DFT results

interstitial H in the SiO₂/Si(111) interface region, 0.1 Å into the amorphous SiO2 from interface 1, bonded to 2 Si at charge +1, bonded to 1 Si at charge -1 by HSE06 (remark: one site in one model; this method missed its lab check) -> transition level above valence band of Si (+1/-1) 0.71 eV, transition level below conduction band of Si (+1/-1) 0.42 eV, transition level above valence band of amorphous SiO2 (+1/-1) 4.21 eV, transition level below conduction band of amorphous SiO2 (+1/-1) 3.26 eV
interstitial Si near the interface of HfO2/SiO2 on Si(001), 2.5 Å into the amorphous HfO2 from interface 2, the first interface of SiO2 with HfO2, bonded to 1 Hf + 3 O at charge +2, bonded to 1 Hf + 3 O at charge 0 by TASK (remark: one site in one model; a metastable level in HSE06; not converged with the cell's size; the same calculation in HSE06 missed its lab check) -> transition level above valence band of Si (+1/0) 0.70 eV